Computed values

[ωB97X-D3(BJ)] YCl₃·HN(CH₃)₂ adduct preceding gas-phase protolysis to Y(N(CH₃)₂)Cl₂ and HCl, S = 0: d(Y–Cl) for the bond broken by the reaction = 2.46 angstrom, Mayer bond order of the reaction's scissile Y–Cl bond = 0.96, d(H–N) for the bond broken by the reaction = 1.02 angstrom, Mayer bond order of the reaction's scissile H–N bond = 0.95, r_Y–N (bond formed during the reaction) = 2.39 angstrom, Mayer bond order of the new Y–N bond made by the reaction = 0.40